dilithium telluride in No. 129
functional: LDA
ΔH_f: -1.01 eV/atom
observed: Li2Te (Fm-3m): formation enthalpy = -355.64 kJ/mol (298.15 K)